WTa5C6 (010) surface [Cmmm, #65], slab thickness = 20.1 Å
functional: DFT-PBE
surface energy: 1.47 J/m²